Calculated properties

Within r2SCAN meta-GGA, Ta₅AlGe₂ (I4/mcm) is found to have an average net Bader charge per Ta atom of 0.50 e, an average net Bader charge per Al atom of -0.04 e and an average net Bader charge per Ge atom of -1.22 e.
Fe(BF4)2 (C2/m) was studied in r2SCAN+U+rVV10, where its average net Bader charge per Fe atom equals 1.65 e, its average net Bader charge per B atom equals 2.52 e and its average net Bader charge per F atom equals -0.84 e.
Within r2SCAN meta-GGA, CaZr₄S₈ (R-3m) is found to have an average net Bader charge per Ca atom of 1.53 e, an average net Bader charge per Zr atom of 2.08 e and an average net Bader charge per S atom of -1.23 e.
Within r2SCAN meta-GGA, LaGd(PO₄)₂ (I-4m2) is found to have an average net Bader charge per La atom of 2.28 e, an average net Bader charge per Gd atom of 2.30 e, an average net Bader charge per P atom of 3.87 e and an average net Bader charge per O atom of -1.54 e.
CrNbTe5 (P21/m) was studied in r2SCAN+rVV10, where its average net Bader charge per Cr atom equals 0.98 e, its average net Bader charge per Nb atom equals 1.28 e and its average net Bader charge per Te atom equals -0.45 e.
LiAl₅Se₈ (P-42m) was studied in r2SCAN+rVV10, where its average net Bader charge per Li atom equals 0.88 e, its average net Bader charge per Al atom equals 2.22 e and its average net Bader charge per Se atom equals -1.50 e.
Within r2SCAN meta-GGA, Zr6CoNi (I4/mmm) is found to have an average net Bader charge per Zr atom of 0.52 e, an average net Bader charge per Co atom of -1.38 e and an average net Bader charge per Ni atom of -1.46 e.
Cu₂HfTe₃ (P2₁/m) was studied in r2SCAN+rVV10, where its average net Bader charge per Cu atom equals 0.03 e, its average net Bader charge per Hf atom equals 1.74 e and its average net Bader charge per Te atom equals -0.60 e.
Sc2TaCo2 (Immm) was studied in r2SCAN meta-GGA, where its average net Bader charge per Sc atom equals 1.51 e, its average net Bader charge per Ta atom equals -0.04 e and its average net Bader charge per Co atom equals -1.48 e.
Rh₁₃Ir₃ (Amm2) was studied in r2SCAN meta-GGA, where its average net Bader charge per Rh atom equals 0.03 e and its average net Bader charge per Ir atom equals -0.11 e.
KHg(CN)2Cl·H2O (Pnma) was studied in r2SCAN+rVV10, where its average net Bader charge per Cl atom equals -0.69 e.
Within r2SCAN+rVV10, C16H16N2 (P21/c) is found to have an average net Bader charge per C atom of 0.05 e, an average net Bader charge per H atom of 0.05 e and an average net Bader charge per N atom of -0.83 e.
SrIr2GaSi (P4/nmm) was studied in r2SCAN meta-GGA, where its average net Bader charge per Sr atom equals 1.39 e, its average net Bader charge per Ir atom equals -1.45 e, its average net Bader charge per Ga atom equals 0.47 e and its average net Bader charge per Si atom equals 1.04 e.
Within r2SCAN meta-GGA, Mn₈Ga₄CN₃ (P-3m1) is found to have an average net Bader charge per Mn atom of 0.93 e, an average net Bader charge per Ga atom of -0.35 e, an average net Bader charge per C atom of -1.39 e and an average net Bader charge per N atom of -1.55 e.
Within r2SCAN meta-GGA, Sc₂Rh₅AlB₂ (P4/mbm) is found to have an average net Bader charge per Sc atom of 1.64 e, an average net Bader charge per Rh atom of -0.98 e, an average net Bader charge per Al atom of 1.83 e and an average net Bader charge per B atom of -0.11 e.
Mn₂RuSi (F-43m) was studied in r2SCAN meta-GGA, where its average net Bader charge per Mn atom equals 0.50 e, its average net Bader charge per Ru atom equals -0.94 e and its average net Bader charge per Si atom equals -0.07 e.
Within r2SCAN meta-GGA, VCrP2 (Pmc21) is found to have an average net Bader charge per V atom of 1.21 e, an average net Bader charge per Cr atom of 1.02 e and an average net Bader charge per P atom of -1.12 e.
BaAu10Sn (Pmmm) was studied in r2SCAN meta-GGA, where its average net Bader charge per Ba atom equals 1.42 e, its average net Bader charge per Au atom equals -0.21 e and its average net Bader charge per Sn atom equals 0.70 e.
Mg5Nb3N8 (R-3m) was studied in r2SCAN meta-GGA, where its average net Bader charge per Mg atom equals 1.72 e, its average net Bader charge per Nb atom equals 2.33 e and its average net Bader charge per N atom equals -1.95 e.
Within r2SCAN meta-GGA, Na₂Au₂Si (C2/c) is found to have an average net Bader charge per Na atom of 0.82 e, an average net Bader charge per Au atom of -0.98 e and an average net Bader charge per Si atom of 0.33 e.
Within r2SCAN meta-GGA, La₂FeIr₂ (Immm) is found to have an average net Bader charge per La atom of 1.39 e, an average net Bader charge per Fe atom of 0.25 e and an average net Bader charge per Ir atom of -1.52 e.
PdRuF₆ (P-31c) was studied in r2SCAN meta-GGA, where its average net Bader charge per Pd atom equals 1.37 e, its average net Bader charge per Ru atom equals 2.24 e and its average net Bader charge per F atom equals -0.60 e.
NbCoRhPt (Pmmm) was studied in r2SCAN meta-GGA, where its average net Bader charge per Nb atom equals 1.49 e, its average net Bader charge per Co atom equals 0.11 e, its average net Bader charge per Rh atom equals -0.56 e and its average net Bader charge per Pt atom equals -1.04 e.
Fr₂PaF₆ (P-3m1) was studied in r2SCAN meta-GGA, where its average net Bader charge per Fr atom equals 0.95 e, its average net Bader charge per Pa atom equals 2.85 e and its average net Bader charge per F atom equals -0.79 e.